DFT results

## orthorhombic RuAl7 (space group Cmmm, orthorhombic)
GGA-PBEsol results
lowest optical phonon at the zone centre (negative if imaginary): 119.8 cm⁻¹

## triclinic ordered CuIn0.5Al0.5Te0.5Se1.5 (space group P1, triclinic)
HSE06 hybrid DFT results
formation energy: -0.63 eV/atom

## triclinic PbB2ZrS3O3 (space group P1, triclinic)
SevenNet-l3i5 (machine-learned potential) results
formation energy: -1.59 eV/atom

## orthorhombic TiWCoCu (space group Pmmm, orthorhombic)
vdW-DF3-opt2 results
volume: 13.1 Å³/atom

## tetragonal Al2CO (space group I-42d, tetragonal)
GGA-PBEsol results
long-wavelength refractive index (mean over directions): 2.391
birefringence (extraordinary less ordinary index): -0.041
observed: Al2CO (hexagonal, P63mc): refractive index = 2.16 (at 589 nm, along c)

## rhombohedral SrMgCu2 (space group R3m, rhombohedral)
GGA-PBEsol results
lowest optical phonon at the zone centre (negative if imaginary): 83.46 cm⁻¹
resistivity from phonons at 300 K (in the basal plane): 10.96 μΩ cm
resistivity from phonons at 300 K (along c): 23.17 μΩ cm
electron-phonon coupling constant λ: 0.324
electrons' mean free path at 300 K: 11.73 nm

## tetragonal MgBeGe2P4 (space group I-4, tetragonal), (110) plane strained biaxially by +2%
PET-OMAD-S (machine-learned potential) results
lowest optical phonon at the zone centre (negative if imaginary): 112.7 cm⁻¹

## monoclinic ordered Sn0.375Si0.125Ge0.5 (space group Pm, monoclinic)
HSE06 hybrid DFT results
calculated band gap: 0.00 eV